{"formula": "TlZrS2Cl", "sg": "P21/m", "xc": "r2SCAN+rVV10", "electric field gradient Vzz at Cl [×10²¹ V/m²]": 6.44, "chlorine electric field gradient (EFG) asymmetry parameter": 0.11, "size of the Cl NMR quadrupolar coupling CQ [MHz]": 12.7, "highest pure quadrupole resonance frequency of chlorine [MHz]": 6.37}
{"formula": "barium yttrium bromide BaYBr4", "sg": "C2/c", "xc": "r2SCAN+rVV10", "dNN(Y–Br) [angstrom]": 3.01, "dNN(Ba–Br) [angstrom]": 3.28}
{"formula": "tellurium disulfide", "sg": "C2", "xc": "r2SCAN+rVV10", "average atomic basin volume of tellurium from Bader analysis [Å³]": 31.8, "average atomic basin volume of sulfur from Bader analysis [Å³]": 24.5}
{"formula": "Sc6Sb3TeSe2", "sg": "C2/m", "xc": "r²SCAN", "Re(ε) at 633 nm": 5.7, "imaginary part of the dielectric constant at a wavelength of 633 nm": 9.0}
{"formula": "ScNiPt4Ga2 intermetallic", "sg": "P4/mmm", "xc": "r²SCAN", "Re(ε) at 633 nm": -0.70, "imaginary part of the dielectric constant at a wavelength of 633 nm": 23}
{"formula": "C34H22S4", "sg": "C2/m", "xc": "r2SCAN+rVV10", "average QTAIM charge of C [e]": -0.06, "average QTAIM charge of H [e]": 0.06, "average QTAIM charge of S [e]": 0.21}
{"formula": "RuHg3O2F6", "sg": "P-3m1", "xc": "r2SCAN+rVV10", "size of the O NMR quadrupolar coupling CQ [MHz]": 7.10, "highest pure quadrupole resonance frequency of oxygen [MHz]": 2.13, "electric field gradient Vzz at F [×10²¹ V/m²]": 13.5, "fluorine electric field gradient (EFG) asymmetry parameter": 0.45}
{"formula": "potassium lanthanum scandium selenide K3La2ScSe6", "sg": "C2/m", "xc": "r2SCAN+rVV10", "size of the Sc NMR quadrupolar coupling CQ [MHz]": 0.501, "highest pure quadrupole resonance frequency of scandium [MHz]": 0.107}
{"formula": "strontium platinum arsenide SrPt5As2", "sg": "Immm", "xc": "r²SCAN", "Re(ε) at 633 nm": 0.73, "imaginary part of the dielectric constant at a wavelength of 633 nm": 16}
{"formula": "Pu2Br2F3", "sg": "C2/m", "xc": "r2SCAN+U", "formation energy [eV per atom]": -3.19}
{"formula": "Zr3CoIr2Al3 intermetallic", "sg": "P-62m", "xc": "r²SCAN", "B0 [GPa]": 166}
{"formula": "cesium neodymium sulfide CsNdS2", "sg": "P63/mmc", "xc": "r2SCAN+rVV10", "remark": "4f levels left out", "energy above the hull (EAH) [meV per atom]": 0.0, "density ρ [g/cm^3]": 4.60}
{"formula": "BaPtV2O8", "sg": "P-3", "xc": "r²SCAN", "electron effective mass [m₀]": 4.10}
{"formula": "NbAu4Zn intermetallic", "sg": "P4/mmm", "xc": "r²SCAN", "450 nm reflectance [%]": 53, "550 nm reflectance [%]": 55, "633 nm reflectance [%]": 62, "650 nm reflectance [%]": 65}
{"formula": "cesium copper plutonium chloride CsCu2PuCl8", "sg": "P-3m1", "xc": "r2SCAN+rVV10", "volume magnetization μ0M [T]": 0.092, "P(EF) [%]": 100}
{"formula": "SrEuO2H2Br2", "sg": "Cm", "xc": "r²SCAN", "hole effective mass along b [m₀]": 39}
{"formula": "Ir2TiAl intermetallic", "sg": "I4/mmm", "xc": "r²SCAN", "Fermi-level density of states g(EF) in the presence of SOC [per eV per atom]": 0.23, "SOC-corrected cohesive energy [eV per atom]": 6.31}
{"formula": "Sc3RhGa2 intermetallic", "sg": "P4/mmm", "xc": "r²SCAN", "single-crystal elastic constant C11 [GPa]": 126, "single-crystal elastic constant C12 [GPa]": 96.6, "single-crystal elastic constant C13 [GPa]": 86.5, "single-crystal elastic constant C33 [GPa]": 121, "single-crystal elastic constant C44 [GPa]": 65.4, "single-crystal elastic constant C66 [GPa]": 69.4}
{"formula": "Hf3Ga4 intermetallic", "sg": "Cmcm", "xc": "r²SCAN", "shortest Ga–Ga bond length [angstrom]": 2.44, "dNN(Hf–Ga) [angstrom]": 2.68}
{"formula": "C10H12F6O6", "sg": "P21/c", "xc": "r2SCAN+rVV10 shifted to the HSE06 gap", "589 nm refractive index along an indicatrix axis inclined at 47° to a": 1.48, "nb(589 nm)": 1.54, "n at 589 nm along the indicatrix axis 37° from the crystallographic c axis": 1.57}
{"formula": "zirconium manganese silicide ZrMn4Si2", "sg": "P42/mnm", "xc": "r²SCAN", "density ρ [g/cm^3]": 6.14}
{"formula": "MgAg2Ga", "sg": "P63/mmc", "xc": "r²SCAN", "electronic DOS at the Fermi energy [per eV per atom]": 0.25}
{"formula": "Ca2RhPtZn intermetallic", "sg": "Imm2", "xc": "r²SCAN", "dNN(Rh–Zn) [angstrom]": 2.52, "dNN(Pt–Zn) [angstrom]": 2.59, "dNN(Ca–Rh) [angstrom]": 2.99}
{"formula": "BiYSrBaO6", "sg": "F-43m", "xc": "r²SCAN", "density ρ [g/cm^3]": 6.58}
{"formula": "RbTeF5", "sg": "Pnma", "xc": "r²SCAN", "energy above the hull (EAH) [meV per atom]": 0.0, "atomisation energy per atom [eV per atom]": 3.64, "density ρ [g/cm^3]": 4.12, "formation energy per atom including spin-orbit coupling [eV per atom]": -2.566}
{"formula": "Hf2BCl2", "sg": "R-3m", "xc": "r2SCAN+rVV10", "electronic DOS at the Fermi energy [per eV per atom]": 0.20}
{"formula": "MgMnFeO4", "sg": "P4122", "xc": "r2SCAN+U shifted to the HSE06 gap", "n∞": 2.14, "electronic part of the relative permittivity (εel)": 4.57, "real part of the complex refractive index at 589 nm": 2.29, "long-wavelength Δn": 0.079, "birefringence at 589 nm": 0.073, "direct absorption onset at α = 1 μm⁻¹ [eV]": 2.37}
{"formula": "Ta2Ru3In intermetallic", "sg": "P4/mmm", "xc": "r²SCAN", "In 5p PDOS per atom integrated over occupied states": 2.2, "indium 5p band centre (filled states only, Fermi level at zero) [eV]": -4.36}
{"formula": "La4RhPtAu2 intermetallic", "sg": "P2/m", "xc": "r²SCAN", "dNN(La–Rh) [angstrom]": 2.92, "dNN(La–Pt) [angstrom]": 2.97, "dNN(La–Au) [angstrom]": 3.12}
{"formula": "hafnium platinum germanide Hf2Pt9Ge", "sg": "P4/mmm", "xc": "r²SCAN", "size of the Ge NMR quadrupolar coupling CQ [MHz]": 1.45, "highest pure quadrupole resonance frequency of germanium [MHz]": 0.242}
{"formula": "strontium chromium tin oxide Sr2CrSnO6", "sg": "C2/m", "xc": "r2SCAN+U", "size of the spin moment per chromium atom with spin-orbit interaction included [Bohr magnetons]": 1.69, "net μ_spin (SOC) [μB per formula unit]": 2.00}
{"formula": "ordered Bi2Te1.5Se1.5", "sg": "R3m", "xc": "r2SCAN shifted to the HSE06 gap+SOC", "n∞": 5.50, "electronic part of the relative permittivity (εel)": 30.3, "real part of the complex refractive index at 589 nm": 5.06, "long-wavelength Δn": 0.940, "birefringence at 589 nm": 0.912, "direct absorption onset at α = 1 μm⁻¹ [eV]": 0.31}